First-principles data

According to r²SCAN, YAg3Se3 [P-31m] has a hole eff. mass (ab plane) of 0.81 m₀ and an effective mass of holes in the c direction of 0.60 m₀. At the r2SCAN+rVV10 level, HfP2O6F2 [P-3m1] shows a hole eff. mass (ab plane) of 1.6 m₀. According to r²SCAN, Ca5Ti2N6 [P-1] has a hole mass 12° off [1−1−1] of 2.2 m₀, a m* of holes at 20° from the normal to (100) of 4.4 m₀ and a hole mass 18° off [01−1] of 8.5 m₀. At the r2SCAN+rVV10 level, C3H6N8 [P-1] shows a hole mass 4° off [110] of 1.4 m₀, a hole mass 22° off [10−1] of 20 m₀ and a hole mass 18° off [1−11] of 38 m₀. At the r²SCAN level, AcAlNpO6 [P312] shows an effective mass of holes in the c direction of 8.0 m₀. According to r²SCAN, Cu2ScO4 [I41/a] has a hole eff. mass (ab plane) of 8.1 m₀ and an effective mass of holes in the c direction of 7.1 m₀. According to r2SCAN+rVV10, Na3Y2UTe6 [C2/m] has a hole effective mass along [010] of 25 m₀ and a hole effective mass at 3 degrees from the crystallographic a direction of 37 m₀. At the r2SCAN+U level, MgFeSi2O6 [C2/c] shows an effective mass of holes in the c direction of 11 m₀. According to r2SCAN+rVV10, C8H12N6O3 [P-1] has a hole mass 9° off [01−1] of 6.4 m₀ and a hole effective mass at 12 degrees from the crystallographic a direction of 18 m₀. According to r²SCAN, CaFeB14 [Imma] has a m*_h,a of 3.9 m₀, an effective mass of holes in the c direction of 6.0 m₀ and a hole effective mass along [010] of 14 m₀. At the r²SCAN level, Ca4SmO(BO3)3 [Cm] shows a hole effective mass along [010] of 2.1 m₀, a hole mass 17° off [101] of 2.6 m₀ and a hole mass 26° off [10−1] of 12 m₀. According to r2SCAN+rVV10, C24H30Cd2N2O10 [P-1] has a hole effective mass at 15 degrees from the crystallographic a direction of 7.2 m₀, an effective mass of holes at 18° to the b-axis of 15 m₀ and a m_h* (13° from c*) of 38 m₀. According to r2SCAN+rVV10, C6H15BaO13P3 [P-1] has a m*_h,a of 1.0 m₀. According to r²SCAN, Ag2Si2O5 [Pbcn] has a hole effective mass along [010] of 2.5 m₀, a m*_h,a of 4.2 m₀ and an effective mass of holes in the c direction of 6.5 m₀. At the r²SCAN level, Cs4Mg2PbSn [Amm2] shows a hole effective mass along [010] of 1.6 m₀, a m*_h,a of 2.8 m₀ and an effective mass of holes in the c direction of 3.2 m₀. At the r2SCAN+rVV10 level, Bi2GeS4 [R-3m] shows a hole eff. mass (ab plane) of 0.63 m₀ and an effective mass of holes in the c direction of 0.40 m₀.